DFT results

Zr8Te (zirconium telluride) (P-6m2, No. 187) was studied in r2SCAN, where its mass density equals 6.87 g cm⁻³, its energy relative to the most stable decomposition products equals 145 meV per atom, its atomization energy per atom equals 5.42 eV/atom and its Fermi-level density of states equals 0.65 per eV per atom.